Si6CN7 (Pm), close pair
functional: PBE+D3
remark: doubtful: it includes the strain energy of another functional's geometry
energy of the pair relative to the two isolated defects: -0.054 eV

(100)-oriented tetragonal K2CdSiSe4 surface (#82), 11.3 Å film
functional: LDA
calculated VBM–CBM gap: 1.5 eV

TaW2N3 (P-6m2)
functional: r2SCAN
D(E) averaged from about 0.4 eV below to about 0.4 eV above E_F: 0.435 states/eV per atom

perovskite-type ScRh3B, neutral scandium antisite on the rhodium site, 40-atom cell, from the pure elements
functional: PET-OMAD-S (machine-learned potential)
energy of formation: 0.6 eV

monoclinic AuCrV2O7 (#5), neutral oxygen vacancy defect (next to 1 Au, 1 Cr and 1 V), 33-atom cell
functional: PBEsol
M_tot per cell: 9 Bohr magnetons
maximum site-projected spin moment: 2.142 Bohr magnetons

tetragonal SbOBr (antimonyl bromide) (#129), 2D slab, 2 layers
functional: r²SCAN+rVV10
electron affinity (EA): 5.0 eV

(010)-oriented orthorhombic platinum monosilicide surface, 3.6 Å film
functional: PBEsol
average distance from each atom to its closest neighbor: 2.426 Å
film thickness t from the outermost nuclear positions: 2.646 Å
smallest interatomic separation: 2.426 Å

(10-10)-oriented wurtzite indium monoantimonide surface (#186), 8.1 Å film
functional: HSE06
ionization potential: 5.0 eV
observed: InSb (F-43m): ionisation energy = 4.8 eV (photoemission threshold)